Calculated properties

orthorhombic diantimony triselenide, Sc replacing Sb, substitutional on Wyckoff letter c (multiplicity 4), selenium coordination number 5, mean neighbour distance 2.84 Å; r²SCAN+rVV10; Bader charge of the Sc atom (defect charge +2) 1.78 e; Bader charge of the Sc atom (defect charge 0) 1.77 e
ordered Ga$_{0.5}$Al$_{0.5}$Sb (space group P$\bar{4}$m2), Sc replacing Ga, chemically ordered alloy; r²SCAN+rVV10; Bader charge of the Sc atom (defect charge 0) 1.58 e